DFT results

When the reaction MoO2Br2 → MoOBr2* + O* on bare Ru(0001) (1.01 nm² cell) is calculated with optB88-vdW//r2SCAN+rVV10 (remark: r2SCAN+rVV10 missed its lab check on barriers; a higher saddle may lie on the way; a lower path may exist; a structure isn't fully relaxed; the adsorbed molecule has a nearly broken bond), the activation barrier (from the adsorbed state) is 1.39 eV.
When cyclo[CH2CH2CH2CH2CH]* -> cyclo[CH2CH2CH2CHCH]* + H* on Si-terminated CoSi2(111) is calculated with RPBE//rev-vdW-DF2, the activation barrier from the adsorbed reactant is 1.18 eV.